DFT results

A Zn atom (with a share of the trapped electrons; neighbours O at 1.94, 1.98 and 2.13 Å; nearest metal In at 2.52 Å; 2.7 Å from the defect) at an O vacancy holding one H (charge -1; as H on metal; the missing O was bonded to 1 In, 2 Ga and 1 Zn; nearest metals Ga at 1.8 Å, In at 2.5 Å, Ga at 2.5 Å, Zn at 2.7 Å and Zn at 2.9 Å) in reduced-density amorphous InGaZnO$_{4}$ (ρ = 5.53 g cm⁻³) was studied in DFT-r2SCAN (remark: a learned potential made the glass; it may ionize in a larger cell; metals trap two of the electrons, and in HSE06 such forms are almost never as stable as charge +1; includes a lasting rearrangement of the glass), where its increase in s-electron count within the atomic sphere relative to the same atom without the defect equals 0.06.